At the anisotropic Eliashberg theory in PBEsol level, MgRh₆BeP₃ (magnesium rhodium beryllium phosphide) (P6̄m2) shows a superconducting critical temperature Tc (anisotropic Migdal–Eliashberg) of 0.1 K.
According to r2SCAN, CaLaPdH₅ (calcium lanthanum palladium hydride) (I4mm) has a formation energy from the elements of -0.64 eV per atom.
According to r2SCAN, Mg2P2Se6 (R-3) has a CBM effective mass of 0.64 mₑ.
At the G0W0 from HSE06 (with r2SCAN's spin-orbit coupling added) level, Cd₂O₆TeZn (P2₁/c) (start: HSE06) shows a spin-orbit-corrected minimum direct gap from HSE06-based G₀W₀ of 3.57 eV and a smallest vertical gap relative to the band gap Eg, both from HSE06-based G₀W₀ with spin-orbit effects included of 0.00 eV.
At the HSE06 level, K₂ZrS₃ (potassium zirconium sulfide) (C2/c) shows a calculated direct band gap of 2.59 eV.
According to r2SCAN, MgPdF₆ (magnesium palladium fluoride) (R3̄) has an ion-clamped dielectric constant (r²SCAN) of 2.80.
At the r2SCAN level, LuInF₆ (lutetium indium fluoride) (R3̄) shows an electronic contribution to the dielectric constant of 2.05, a lowest optical phonon frequency ω_opt(Γ) of 73 1/cm and a highest optical phonon frequency for q → 0 including the nonanalytic term of 611 1/cm.
As measured, MgHg2 (I4/mmm) has a superconducting temperature of 4 K (tI6 (MoSi2)). At the anisotropic Eliashberg theory in r2SCAN level, the Mg-Hg compound MgHg₂ (I4/mmm) shows an anisotropic Eliashberg Tc (r2SCAN) of 1.0 K.